With PBEsol, we obtain for TaInS2 (No. 187) (+1.5% uniaxial deformation along [1-100]) a density of electronic states g(E) within roughly 0.2 eV on either side of the Fermi level of 0.316 states/eV per atom, an avg. Fermi velocity vF of 5.028 10⁵ m/s, a strain energy per atom of 1.879 meV atom⁻¹ and a uniaxial stress (tension positive) of 2.147 GPa.
With PBEsol, we obtain for HfNi2 (No. 227) (keeping the HfW2 lattice) (remark: doubtful) a density of electronic states g(E) within roughly 0.2 eV on either side of the Fermi level of 0.726 states/eV per atom.
With WC+SOC, we obtain for Cu (Fm-3m) a density of electronic states g(E) within roughly 0.2 eV on either side of the Fermi level of 0.300 states/eV per atom and an avg. Fermi velocity vF of 10.84 10⁵ m/s.
Calculations on CoPtNi2Si4 (No. 6) with BLYP yield a density of electronic states g(E) within roughly 0.2 eV on either side of the Fermi level of 0.339 states/eV per atom.
Calculations on CuSe (P4/nmm) with LDA yield a density of electronic states g(E) within roughly 0.2 eV on either side of the Fermi level of 0.671 states/eV per atom and an avg. Fermi velocity vF of 4.810 10⁵ m/s.
Calculations on CuO (No. 131) (-1% uniaxial deformation along [110]) with PBEsol yield a density of electronic states g(E) within roughly 0.2 eV on either side of the Fermi level of 0.560 states/eV per atom and an avg. Fermi velocity vF of 2.962 10⁵ m/s.
Calculations on W2Ti (Fmmm) with LDA yield a density of electronic states g(E) within roughly 0.2 eV on either side of the Fermi level of 1.012 states/eV per atom and an avg. Fermi velocity vF of 4.499 10⁵ m/s.
With PBEsol, we obtain for LaMnFeGe2 (No. 119) ([110] axis strained by +4.5%, remaining dimensions unchanged) a density of electronic states g(E) within roughly 0.2 eV on either side of the Fermi level of 1.162 states/eV per atom, a near-EF spin polarization of -18.89 % and a maximum spin magnetic moment on a single atom of 2.813 Bohr magnetons.